crystal	case	theory	remark	final-state contribution to the Al 2p3/2 core-level shift relative to the substrate peak [eV]
AlN(0001) slab with three F adatoms per four first-layer Al atoms	surface Al atom (bonded to 3 N, and to C of the adsorbate; 1.8 Å below the adsorbate-free surface's top heavy atom) beside intact adsorbed CO, coverage 1.00 per nm²	r2SCAN ΔSCF on r2SCAN+rVV10 geometries	its lab check passed, but had no case like this; the slab has an unscreened polarization field; a bond of the surface opens	0.22